Simulation summary

When the ligand transfer F* + AlCl(CH3)2 → Cl* + AlF(CH3)2, which hands Cl to a top Hf atom (originally bonded to 5 F and 3 O) on HfO2(-111) (monoclinic, fluorinated surface, 18.3 F/nm²) (1.31 nm² supercell) is calculated with HSE06-D3(BJ)//r2SCAN+rVV10 (remark: not checked against measurements; the starting site has a lower form; the surface is metastable, as it has a lower form), the adsorption energy before reaction (negative if bound) is -1.58 eV and the reaction energy (from the separated reactants to the adsorbed products, before desorption) is -1.08 eV.
When the reaction N-H* + BCl3 → N-BCl2* + HCl (first ligand exchange) on Si(100)-(2×1) fully terminated by H–Si–Si–NH2 dimers, all oriented the same way along the row (cell area 1.18 nm²) is calculated with HSE06-D3(BJ)//r2SCAN+rVV10 with a ωB97M-V cluster correction (remark: not checked against measurements), the adsorption energy before reaction (negative if bound) is -1.61 eV, the reaction energy (from the separated reactants to the separated products) is -0.74 eV, the reaction energy (from the separated reactants to the adsorbed products, before desorption) is -1.52 eV and the desorption energy of the gaseous product is 0.78 eV.
When the etch step (*Ge)GeCl3 + Cl(g) → *Ge• + GeCl4(g) (Cl• breaking the last Ge-Ge back bond; once the site has reacted with 2 Cl2) on Si0.5Ge0.5(100)-(2×1) slab with every dimer atom bonded to a single Cl (Ge site starting with three Ge–Cl bonds (2.17, 2.17, 2.18 Å) and one Ge–Ge bond (2.57 Å), 1.22 nm² periodic cell) is calculated with HSE06-D3(BJ)//r2SCAN+rVV10 with a CCSD(T) cluster correction (remark: not checked against measurements; includes the strain of a crowded layer; one random arrangement of the alloy; without the halogen atom's spin-orbit coupling), the adsorption energy before reaction (negative if bound) is -0.12 eV.
When the reaction Zr-O-H* + HfCl4 → Zr-O-HfCl3* + HCl (next cycle's ligand exchange; following O-H* + ZrCl4 → O-ZrCl3* + HCl and then O-ZrCl3* + H2O → O-ZrCl2(OH)* + HCl and then O-ZrCl2(OH)* + H2O → O-ZrCl(OH)2* + HCl and then O-ZrCl(OH)2* + H2O → O-Zr(OH)3* + HCl; the grafted Zr is bonded to one O and one OH of the surface) on α-cristobalite SiO2(101) with 4.9 single silanols per nm² (1.63 nm² cell) is calculated with rev-vdW-DF2//r2SCAN+rVV10 (remark: not checked against measurements), the adsorption energy before reaction (negative if bound) is -1.75 eV, the reaction energy (from the separated reactants to the separated products) is -0.52 eV, the reaction energy (from the separated reactants to the separated products, at the best site found) is -0.59 eV, the reaction energy (from the separated reactants to the adsorbed products, before desorption) is -0.65 eV and the desorption energy of the gaseous product is 0.12 eV.
When the ligand transfer Cl* + HCOOH → HCOO* + HCl, which hands HCOO to a top Cu atom (originally bonded to 4 Cl) on (001) CuCl2 (1.67 nm² supercell) is calculated with r2SCAN+rVV10 (remark: not checked against measurements; a lower magnetic state may exist), the adsorption energy before reaction (negative if bound) is -0.23 eV, the reaction energy (from the separated reactants to the separated products) is 0.66 eV, the reaction energy (from the separated reactants to the adsorbed products, before desorption) is 0.46 eV and the desorption energy of the gaseous product is 0.20 eV.
When the etch step (*N)3Si(NH2) + HF(g) → (*N)3SiF + NH3(g) (HF replacing NH2, with a neighbouring group of the surface as the proton's relay) on β-Si3N4(10-10) with 4.5 NH2 and 4.5 NH per nm² (1.32 nm² cell) is calculated with HSE06-D3(BJ)//r2SCAN+rVV10 (remark: not checked against measurements), the adsorption energy before reaction (negative if bound) is -0.85 eV, the reaction energy (from the separated reactants to the separated products) is -1.01 eV, the reaction energy (from the separated reactants to the adsorbed products, before desorption) is -1.39 eV and the desorption energy of the gaseous product is 0.38 eV.
We ran HSE06-D3(BJ)//r2SCAN+rVV10 with a CCSD(T) cluster correction on the reaction H(g) + SiH2Cl* → SiH2* + HCl(g) (abstraction by a radical) at a surface C atom on H-terminated 4H-SiC(000-1) (except at the reaction site) (a neighbouring C is H-terminated, 0.98 nm² supercell) (remark: not checked against measurements) and found that its adsorption energy before reaction (negative if bound) is -0.03 eV, its reaction energy (from the separated reactants to the separated products) is 0.27 eV, its reaction energy (from the separated reactants to the adsorbed products, before desorption) is 0.11 eV and its desorption energy of the gaseous product is 0.16 eV.
We ran RPBE//r2SCAN+rVV10 on the reaction GeH4(g) + H* → GeH3* + H2(g) (exchange with a surface group; the molecule's Ge atom gives one of its own H atoms to the leaving group, and takes the surface's) at a surface Ge atom on Ge(001)-(2×1):H (2.56 nm² supercell) (remark: not checked against measurements) and found that its adsorption energy before reaction (negative if bound) is 0.18 eV, its reaction energy (from the separated reactants to the separated products) is -0.24 eV, its reaction energy (from the separated reactants to the adsorbed products, before desorption) is -0.11 eV and its desorption energy of the gaseous product is -0.13 eV.
We ran rev-vdW-DF2//r2SCAN+rVV10 on the reaction NH3 → NH2* + H* (dissociative adsorption) on bare Mo(110) facet (1.12 nm² supercell) (remark: not checked against measurements) and found that its adsorption energy before reaction (negative if bound) is -1.12 eV, its reaction energy (from the separated reactants to the product) is -1.86 eV and its reaction energy (from the separated reactants to the product, at the best site found) is -1.96 eV.